We ran HSE06 on tetragonal sodium orthothiostannate (Na4SnS4) in P-42_1c and found that its computed smallest direct gap is 3.21 eV.
We ran PBE on NaTl2O2F3 in Pmmn and found that its heat of formation is -1.5 eV per atom.
We ran a learned potential, on a structure that the potential relaxed and DFT didn't on orthorhombic NaVTeO6 in Ima2 and found that its equilibrium volume V0 from ML force field relaxation only (no DFT relaxation) is 14.45 Å³/atom, its energy of formation ΔEf from a machine-learned interatomic potential at the geometry optimized with that potential rather than DFT is -1.773 eV per atom and its MLP-predicted formation energy with respect to competing phases for a structure relaxed by the MLP only, without DFT is 19 meV atom⁻¹.
When trigonal Na2MgS2 in P3m1 is calculated with HSE06, the computed bandgap is 3.3 eV.
We ran r²SCAN on the orthorhombic RhPtGe(212) surface in Pnma and found that its workfunction is 4.9 eV.
We ran PBEsol on cubic NbCd3 in Pm-3m and found that its net magnetization is 0.0 μB/atom.
When antifluorite potassium monoxide is calculated with HSE06, the computed bandgap is 3.1 eV.
When LiOH in P4/nmm is calculated with r²SCAN+rVV10, the computed smallest direct gap is 4.89 eV.
We ran r²SCAN+rVV10 on the tetragonal KNa2BN2(110) surface in I4/mmm and found that its surface formation energy is 0.8 J/m2.
We ran r²SCAN+rVV10 on SrLaAsSe in P4/mmm and found that its cell volume per atom is 30 Å³/atom.
When NbSiAs in Cmcm is calculated with PBE, the crystal density is 6.11 g/cm^3, the decomposition energy ΔEd (compound minus competing phases) is 179 meV atom⁻¹, the E_coh is 5.26 eV per atom and the density of states at the Fermi level is 0.41 per eV per atom.
When the orthorhombic LiAlSiO4(010) surface in Imma is calculated with r²SCAN, the surface formation energy is 2.5 J/m2.